First-principles data

DFT (PBEsol) run on amorphous SiO2 surface model (OH coverage = 4.1 nm⁻²), band of the symmetric N-C stretch of CH3 bonded to N (mixed with the rock of CH3 bonded to N; one mode per cell) at the reacting site after the step O-H* + O-Hf(C5H5)(NMe2)2* → (O)2Hf(C5H5)(NMe2)* + HNMe2 (earlier: HfCp(NMe2)3 binds at O-H and loses NMe2 as HNMe2), slab model with a cell area of 1.5 nm² (remark: such values missed their lab check in r2SCAN+rVV10; one small patch, and a learned potential made the glass; the product may have lower forms) finished: harmonic frequency ω = 923 cm^-1
r2SCAN+rVV10 run on (001) facet of monoclinic HfO2 hydroxylated to 7.6 bridging OH sites per nm², band of the skeletal bend at Hf bonded to three Cl and three O (mixed with the bend of OH bonded to three Hf; antisymmetric Hf-O stretch of O bonded to three Hf; one mode per cell) at the reacting site after the step O-H* + HfCl4 → O-HfCl3* + HCl, slab model with a cell area of 1.1 nm² (remark: such values missed their lab check in r2SCAN+rVV10; the product may have lower forms; less sure, as it couples to atoms that were held) finished: harmonic frequency ω = 556 cm^-1